Simulation summary

| formula | space group | system | functional | result |
|---|---|---|---|---|
| Rh2As | Pnma | - | GGA-PBE | enthalpy of formation -0.37 eV atom⁻¹ |
| DyAl3Ge3 | R3 | - | r²SCAN | enthalpy of formation -0.29 eV atom⁻¹ |
| HfNiGa | P6_3/mmc | spin-restricted | r²SCAN | ρ_calc 11.03 g/cm³; crystal binding energy relative to isolated atoms 5.19 eV atom⁻¹; DOS at the Fermi level 0.76 per eV per atom |
| Ba2La3As4 | R-3m | compare: mixture | RPBE against the same mixture | RPBE formation energy with respect to the mixture of competing phases 17 meV/atom |
| La5NiSe4 | R-3m | - | r2SCAN+rVV10 | maximum on-site magnetic moment 0.24 μ_B; Js 0.04 T; magnitude of the spin polarisation of the Fermi-level density of states 5 %; energy change from FM to the most stable non-FM ordering 1 meV per magnetic atom |
| Li2V(PO4)F2 | P-1 | - | r2SCAN+U | computed smallest valence-to-conduction band separation at the same k-point 1.43 eV |
| ZrSb2 | Pnma | - | r²SCAN | net magnetization 0.00 Bohr magnetons per atom |
| FeCoSi | P-3m1 | - | GGA-PBE | cell volume per atom 11.0 Å³ per atom |
| Cu2GaAlSe4 | Pc | - | r²SCAN | net magnetization 0.00 Bohr magnetons per atom |
| Mn2NiN | I4/mmm | - | r2SCAN+rVV10 | enthalpy of formation -0.16 eV atom⁻¹ |
| Ba3Gd4O9 | R32 | - | r²SCAN | cell volume per atom 17.7 Å³ per atom |
| NiZn2Ga2 | Pn-3m | - | r²SCAN | enthalpy of formation -0.07 eV atom⁻¹ |